Simulation summary

Compound & Symmetry & Method & Remark & Heat of formation [eV atom⁻¹] \\
\hline
W$_{2}$Pd$_{3}$Pt$_{3}$ intermetallic & C222, No. 21 & SOGGA & - & -0.20 \\
lanthanum rhodium silicide (LaRhSi) & P2$_{1}$3, No. 198 & rMS-RPBEl & doubtful: it includes the strain energy of another functional's geometry & -0.94 \\
Br$_{2}$ICl & C2/m, No. 12 & PET-MAD-S 1.6+D3(BJ) (machine-learned potential) & - & -0.34 \\
cesium thallium telluride (CsTlTe) & P3m1, No. 156 & GGA-PBEsol & - & -0.63 \\
La$_{5}$NO$_{2}$SeS$_{3}$ & Cm, No. 8 & SevenNet-0 (machine-learned potential) & - & -2.51 \\
Sc$_{2}$AgGa$_{2}$ intermetallic & P4/mbm, No. 127 & r²SCAN & - & -0.58 \\
W$_{2}$BC$_{2}$ & Imm2, No. 44 & RPA@r2SCAN & - & 0.47 \\
vanadium chromium sulfide (V$_{2}$CrS$_{6}$) & C2/m, No. 12 & r2SCAN+D3(BJ) & - & -1.00 \\